Calculated properties

HSE06 predicts that the oxygen vacancy complexed with SH in the vicinity of the SiO2/InGaZnO4 interface (both amorphous, model 2) (1.2 Å from interface 1 on the amorphous InGaZnO4 side) (remark: one site in one model; the passivant doesn't stay bonded at the defect; includes a wider rearrangement of the stack; not checked against measurements) has a binding energy (positive if bound) relative to a free SH radical, charge +1 before and after of 4.61 eV. HISS gives an O vacancy with added SH near the interface of amorphous Al2O3 on amorphous InGaZnO4 (0.2 Å into the amorphous InGaZnO4 from interface 1) (remark: one site in one model; a lower structure may be missing; the passivant doesn't stay bonded at the defect; not checked against measurements) a binding energy (positive if bound) relative to a free SH radical, charge +2 before and after of 0.99 eV, an energy released on binding a free SH radical with the Fermi level at the top of the amorphous InGaZnO4 valence band of 5.39 eV and a binding energy E_B w.r.t. an isolated SH radical (E_F = (E_C + E_V)/2 in a-InGaZnO4, positive means bound) of 2.43 eV.